DFT results

When Bi1 Ru1 V1 (P4/nmm) is calculated with r2SCAN+rVV10, the calculated band gap with SOC is 0.00 eV.